Computed values

LDA (VWN) run on Pd2AuNiSn4 in P-3m1, trigonal finished: electronic DOS in a window of about ±0.2 eV centered on the Fermi energy = 0.436 states/eV per atom
PBEsol run on InAg2Sb in P2_1/m, monoclinic finished: electronic DOS in a window of about ±0.2 eV centered on the Fermi energy = 0.347 states/eV per atom
rVV10 run on W2N3I3 in Pm (remark: doubtful) finished: electronic DOS in a window of about ±0.2 eV centered on the Fermi energy = 0.442 states/eV per atom
PBEsol run on NpCuAsO in P4/nmm, tetragonal finished: electronic DOS in a window of about ±0.2 eV centered on the Fermi energy = 1.470 states/eV per atom, spin polarization around the Fermi energy = 93.91 %, maximum site-projected spin moment = 3.273 μ_B